Calculated properties

We ran r2SCAN on NdPt<sub>3</sub>B (space group P4mm, #99) and found that its bulk modulus K is 186 GPa. We ran r2SCAN on CuMn<sub>2</sub>F<sub>9</sub> (space group P-3m1, #164) and found that its bulk modulus K is 109 GPa. We ran r2SCAN on Y<sub>4</sub>SiN<sub>3</sub> (space group P6<sub>3</sub>/mmc, #194) and found that its bulk modulus K is 135 GPa. When pyrochlore cadmium pyrotantalate is calculated with r2SCAN, the bulk modulus K is 174 GPa.